{"compound": "hexagonal ScHSe", "space_group": "#187", "method": "HSE06", "theoretical smallest valence-to-conduction band separation at the same k-point [eV]": 1.48}
{"compound": "tetragonal MgCN₂ (magnesium cyanamide)", "space_group": "#122", "method": "HSE06", "theoretical smallest valence-to-conduction band separation at the same k-point [eV]": 5.15}
{"compound": "orthorhombic MgNb₂Co₃Sb₃ (magnesium niobium cobalt antimonide)", "space_group": "#44", "method": "HSE06", "theoretical smallest valence-to-conduction band separation at the same k-point [eV]": 1.52}
{"compound": "orthorhombic Pd₃Pt₅Se₈ (palladium platinum selenide)", "space_group": "#47", "method": "HSE06", "theoretical smallest valence-to-conduction band separation at the same k-point [eV]": 0.40, "theoretical band gap including spin-orbit coupling [eV]": 0.47, "crystallographic density Dx [g/cm³]": 9.21, "formation energy with respect to competing phases [meV atom⁻¹]": 6}
{"compound": "Al2SnTe", "space_group": "I-42d", "method": "HSE06+D3", "theoretical smallest valence-to-conduction band separation at the same k-point [eV]": 1.67, "theoretical band gap including spin-orbit coupling [eV]": 1.41, "crystallographic density Dx [g/cm³]": 4.30, "formation energy with respect to competing phases [meV atom⁻¹]": 109}
{"compound": "orthorhombic Ca₂LaGa₃O₈ (calcium lanthanum gallium oxide)", "space_group": "#26", "method": "HSE06", "theoretical smallest valence-to-conduction band separation at the same k-point [eV]": 4.54, "crystallographic density Dx [g/cm³]": 5.51, "formation energy with respect to competing phases [meV atom⁻¹]": 32}
{"compound": "tetragonal Al₂Th₂O₅S₂", "space_group": "#139", "method": "HSE06", "theoretical smallest valence-to-conduction band separation at the same k-point [eV]": 2.61, "theoretical band gap including spin-orbit coupling [eV]": 2.44}
{"compound": "rhombohedral Ge₃SiTe₆", "space_group": "#146", "method": "HSE06", "theoretical smallest valence-to-conduction band separation at the same k-point [eV]": 1.57}
{"compound": "orthorhombic CsGaHf₂O₆ (cesium gallium hafnium oxide)", "space_group": "#63", "method": "r2SCANh", "theoretical smallest valence-to-conduction band separation at the same k-point [eV]": 5.29, "crystallographic density Dx [g/cm³]": 6.65}
{"compound": "orthorhombic MgSb₂Se₂S₂", "space_group": "#62", "method": "HSE06", "theoretical smallest valence-to-conduction band separation at the same k-point [eV]": 1.74, "theoretical band gap including spin-orbit coupling [eV]": 1.68}
{"compound": "orthorhombic YBiGaSbO₇", "space_group": "#46", "method": "HSE06", "theoretical smallest valence-to-conduction band separation at the same k-point [eV]": 4.88}
{"compound": "HgMo3Te2Se4", "space_group": "P-6m2", "method": "HSE06", "theoretical smallest valence-to-conduction band separation at the same k-point [eV]": 1.53}
{"compound": "monoclinic AgCu₂Sc₃Se₆ (silver copper scandium selenide)", "space_group": "#12", "method": "HSE06", "theoretical smallest valence-to-conduction band separation at the same k-point [eV]": 1.75}
{"compound": "tetragonal TlAgI₂ (thallium silver iodide)", "space_group": "#140", "method": "HSE06", "theoretical smallest valence-to-conduction band separation at the same k-point [eV]": 2.05, "theoretical band gap including spin-orbit coupling [eV]": 1.73}
{"compound": "hexagonal KPb₄V₃O₁₂ (potassium lead vanadium oxide)", "space_group": "#173", "method": "r2SCAN+U", "theoretical smallest valence-to-conduction band separation at the same k-point [eV]": 3.32}
{"compound": "monoclinic Cs₅RbIn₂Bi₂As₂", "space_group": "#8", "method": "HSE06", "theoretical smallest valence-to-conduction band separation at the same k-point [eV]": 0.95, "theoretical band gap including spin-orbit coupling [eV]": 0.64}
{"compound": "zinc-blende BePo", "space_group": "F-43m", "method": "HSE06", "theoretical smallest valence-to-conduction band separation at the same k-point [eV]": 2.46}
{"compound": "Bi2Ti2O7", "space_group": "Ima2", "experiment": "Bi2Ti2O7 (pyrochlore, Fd-3m): band gap 2.8 eV (approximate)", "method": "HSE06", "theoretical smallest valence-to-conduction band separation at the same k-point [eV]": 3.97}
{"compound": "hexagonal Ca₃FeN₃ (calcium iron nitride)", "space_group": "#176", "method": "HSE06", "theoretical smallest valence-to-conduction band separation at the same k-point [eV]": 0.46}
{"compound": "tetragonal Ta₂Ir₂InSb (tantalum iridium indium antimonide)", "space_group": "#122", "method": "HSE06", "theoretical smallest valence-to-conduction band separation at the same k-point [eV]": 1.40}
{"compound": "trigonal AlSi₈S", "space_group": "#164", "method": "HSE06+D3", "theoretical smallest valence-to-conduction band separation at the same k-point [eV]": 1.82, "crystallographic density Dx [g/cm³]": 2.36}
{"compound": "monoclinic MgIn₂Te₂Se₂", "space_group": "#5", "method": "r2SCAN+rVV10", "theoretical smallest valence-to-conduction band separation at the same k-point [eV]": 1.54}
{"compound": "Na2HgSnS4", "space_group": "I-4", "method": "HSE06", "theoretical smallest valence-to-conduction band separation at the same k-point [eV]": 2.59}
{"compound": "triclinic Bi₂GeTeO₈", "space_group": "#2", "method": "HSE06", "theoretical smallest valence-to-conduction band separation at the same k-point [eV]": 4.29}